DFT results

DFT-r2SCAN predicts that Ru_i in aluminium nitride has a closest ruthenium–nitrogen distance, charge state +3 of 2.02 Å, a closest ruthenium–nitrogen distance, charge state +2 of 2.15 Å, a closest ruthenium–nitrogen distance, charge state +1 of 2.24 Å, a closest ruthenium–nitrogen distance, charge state 0 of 2.18 Å, a closest ruthenium–nitrogen distance, charge state -1 of 1.97 Å and a closest ruthenium–nitrogen distance, charge state -2 of 2.07 Å.